Calculated properties

Pd2 Zn1 Zr1 (space group I4/mmm, tetragonal) was studied in HSE06, where its lowest q = 0 optical phonon frequency ν_opt (minus sign if imaginary) equals 122.3 1/cm.
Within MS1, La2Ni8PtSi (space group Immm) is found to have a N(E) within ~0.4 eV of EF of 0.786 states/eV per atom.